Simulation summary

Formula  Symmetry  Method  Average volume per atom [Å^3/atom]
orthorhombic Li2PdH3  Immm  DFT-r2SCAN  9.1